According to PBE+D3, ZrSnS3 in Pnma, #62 (remark: the highest of several in any direction) has a long-wavelength LO phonon frequency ωLO of 335 cm⁻¹.